{"compound": "PdSbF6", "space_group": "Fm-3m", "method": "PET-MAD-S 1.6 (machine-learned potential)", "shear modulus (Hill average) [GPa]": 5.49, "Young's modulus (Hill average) [GPa]": 15.87, "elastic constant C11 [GPa]": 67.95, "elastic constant C12 [GPa]": 38.17, "elastic constant C44 [GPa]": 2.39, "Poisson's ratio (Hill average)": 0.445}
{"compound": "BaCdBiF", "space_group": "P4/nmm", "system": "(100) surface, 6.9 Å film", "method": "HSE06 hybrid DFT", "mean distance to the nearest neighbour [Å]": 2.730, "distance between the film's outermost nuclei [Å]": 5.352, "shortest distance between two atoms [Å]": 2.519}